Simulation summary

r²SCAN predicts that Sr3Al2N4 in Pnna has a calculated bandgap of 2.43 eV.

r²SCAN predicts that MoRu2 in C2/m has a calculated bandgap of 0.00 eV.

HSE gives Li2Mn3O7 in P-1 a calculated minimum direct band gap of 3.56 eV.

the RPA on formation and cohesion (on r²SCAN's orbitals) gives Pb3Zn3V2TeO14 in P321 a formation energy from exact exchange plus RPA correlation (EXX+RPA) of -1.80 eV atom⁻¹.

r²SCAN predicts that Ta3Ge in I-4 has a modulus of rigidity of 77 GPa and an elastic modulus of 207 GPa.

r²SCAN predicts that rock-salt yttrium arsenide has a relative energy of the zinc-blende phase of 551 meV per atom.

r²SCAN gives the In2Sn3S7 (101) surface in P21/m a γ_surf of 0.20 J m-2.

r²SCAN+rVV10 gives monoclinic LaBiOS2 a mean atomic volume of 22.9 Å^3/atom.